Calculated properties

Within PBEsol on r2SCAN+rVV10 geometries, a slab model of the orthorhombic Pbcn ZrO$_2$ (100) surface (free-standing, 6 cation layers) (indexing cell 5.0 × 5.6 × 5.2 Å, biaxial strain: +3%, adsorbates: none) (remark: not checked against measurements) is found to have an energy of the equally strained parent crystal relative to the unstrained bulk monoclinic (P21/c) phase of 175.7 meV per cation.
Within LDA on r2SCAN+rVV10 geometries, a freestanding (111)-oriented cubic Fm-3m HfO$_2$ thin film with a thickness of 5 cation layers (at -1.5% biaxial strain, bare, held to its symmetry) (remark: not checked against measurements) is found to have an energy of the equally strained parent crystal relative to the unstrained bulk monoclinic (P21/c) phase of 166.2 meV per cation.
a vacuum-separated Hf$_{0.5}$Zr$_{0.5}$O$_2$ (101) slab containing 8 cation planes and constructed from the non-centrosymmetric orthorhombic structure (space group Pca2_1) (polar axis c, Hf and Zr in alternate planes, at -3% biaxial strain, bare, faces named by its polarization as cut) was studied in r2SCAN on r2SCAN+rVV10 geometries (remark: not checked against measurements), where its energy of the equally strained parent crystal relative to the unstrained bulk monoclinic (P21/c) phase equals 145.3 meV per cation.